{"formula": "C11H11IN2O2", "sg": "P-1, no. 2", "xc": "r2SCAN+rVV10", "electric field gradient V_zz at I [×10²¹ V/m²]": 108, "EFG asymmetry (I)": 0.06, "I quadrupolar coupling constant C_Q (absolute value) [MHz]": 1796, "highest I NQR frequency [MHz]": 538}
{"formula": "La2Mg3Ni2In", "sg": "Cm", "xc": "r²SCAN", "electric field gradient V_zz at In [×10²¹ V/m²]": 4.24, "EFG asymmetry (In)": 0.13, "In quadrupolar coupling constant C_Q (absolute value) [MHz]": 79.1, "highest In NQR frequency [MHz]": 13.2}